{"compound": "monoclinic Ag2 Ge1 Te4 Zn1", "space_group": "Pc, monoclinic", "method": "r²SCAN+rVV10", "shear modulus [GPa]": 17, "Young's modulus [GPa]": 45}
{"compound": "orthorhombic Ac1 La1 O2 Te1", "space_group": "Pmmn, orthorhombic", "method": "r²SCAN+rVV10", "shear modulus [GPa]": 37, "Young's modulus [GPa]": 94}
{"compound": "triclinic As8 Be1 Cd2 Zn1", "space_group": "P1, triclinic", "method": "r²SCAN+rVV10", "shear modulus [GPa]": 30, "Young's modulus [GPa]": 77}
{"compound": "triclinic Cu1 Ge3 P5 Zn1", "space_group": "P1, triclinic", "method": "r²SCAN+rVV10", "shear modulus [GPa]": 58, "Young's modulus [GPa]": 143}
{"compound": "Ba4HgSi", "space_group": "I4", "method": "DFT-PBEsol", "shear modulus [GPa]": 10, "Young's modulus [GPa]": 25}
{"compound": "K2HgZn2SnTe6", "space_group": "C2/c", "method": "r²SCAN+rVV10", "shear modulus [GPa]": 7, "Young's modulus [GPa]": 20}
{"compound": "rhombohedral Ag3 Cu3 P12 Si6 Sn4", "space_group": "R3m, rhombohedral", "method": "DFT-r2SCAN", "shear modulus [GPa]": 43, "Young's modulus [GPa]": 108}
{"compound": "monoclinic Cd1 S2 Sb2 Se2", "space_group": "C2/m, monoclinic", "method": "r²SCAN+D4", "shear modulus [GPa]": 9, "Young's modulus [GPa]": 23}
{"compound": "orthorhombic Ag1 Al1 Na4 Te4", "space_group": "Pbca, orthorhombic", "method": "r²SCAN+rVV10", "shear modulus [GPa]": 6, "Young's modulus [GPa]": 16}
{"compound": "tetragonal H4 O1 Pd1 Sr3", "space_group": "P4/mmm, tetragonal", "method": "r²SCAN+rVV10", "shear modulus [GPa]": 29, "Young's modulus [GPa]": 75}
{"compound": "tetragonal Hg1 Mg3 Po4", "space_group": "I-42m, tetragonal", "method": "r²SCAN+rVV10", "shear modulus [GPa]": 11, "Young's modulus [GPa]": 29}
{"compound": "orthorhombic Be2 Co1 Te3", "space_group": "Imm2, orthorhombic", "method": "r²SCAN+rVV10", "shear modulus [GPa]": 33, "Young's modulus [GPa]": 84}